Simulation summary

## H interstitial in amorphous In-Y-O (In:Y = 5:1), mean over sites
r2SCAN meta-GGA results
remark: a learned potential made the glass; not checked against measurements; leaves out levels buried in the valence band, so may be too shallow; some of its traps are shallow in r2SCAN, and may ionise in a larger cell
filled KS level relative to the conduction band edge, charge state -1, as a hydroxyl next to two trapped electrons: -0.27 eV